ScGeSbTe4 (Pnma) was studied in strained cells' levels (r2SCAN, without spin-orbit coupling), where its deformation potential constant for holes equals 1.8 eV.

Within strained cells' levels (r2SCAN, without spin-orbit coupling), GaP (Pnnm) (temperature: 300, bands: hse06, carriers: holes, doping: 19) is found to have a deformation potential constant for holes of 2.2 eV.

Within strained cells' levels (r2SCAN, without spin-orbit coupling), MgHg3Te4 (P-43m) (temperature: 600, bands: hse06, carriers: holes, doping: 19) is found to have a deformation potential constant for holes of 1.9 eV.

antiperovskite Sr3SbN (Pm-3m) (temperature: 600, bands: hse06, carriers: holes, doping: 19) was studied in strained cells' levels (r2SCAN, without spin-orbit coupling), where its deformation potential constant for holes equals 2.8 eV.

TiCdCu2Te4 (P-42m) (temperature: 600, bands: hse06, carriers: holes, doping: 19) was studied in strained cells' levels (r2SCAN, without spin-orbit coupling), where its deformation potential constant for holes equals 1.7 eV.

Within strained cells' levels (r2SCAN, without spin-orbit coupling), BaKSb (F-43m) (temperature: 900, bands: hse06, carriers: holes, doping: 19) is found to have a deformation potential constant for holes of 1.6 eV.

PbS5 (P2_1/m) (temperature: 300, bands: hse06, carriers: holes, doping: 19) was studied in strained cells' levels (r2SCAN, without spin-orbit coupling), where its deformation potential constant for holes equals 0.9 eV.

CdTe3 (Cc) (temperature: 600, bands: hse06, carriers: holes, doping: 19) was studied in strained cells' levels (r2SCAN, without spin-orbit coupling), where its deformation potential constant for holes equals 1.3 eV.

Within strained cells' levels (r2SCAN, without spin-orbit coupling), Bi4Au3Y3 (I-43d) (temperature: 300, bands: hse06, carriers: holes, doping: 19) is found to have a deformation potential constant for holes of 0.7 eV.

Cu2BaSiTe4 (Cc) (temperature: 600, bands: hse06, carriers: holes, doping: 19) was studied in strained cells' levels (r2SCAN, without spin-orbit coupling), where its deformation potential constant for holes equals 1.4 eV.

AlAuTe2 (I-42d) (temperature: 600, bands: hse06, carriers: holes, doping: 19) was studied in strained cells' levels (r2SCAN, without spin-orbit coupling), where its deformation potential constant for holes equals 1.8 eV.

Within strained cells' levels (r2SCAN, without spin-orbit coupling), galena (PbS) (Fm-3m) (temperature: 300, bands: hse06, carriers: holes, doping: 19) is found to have a deformation potential constant for holes of 3.3 eV.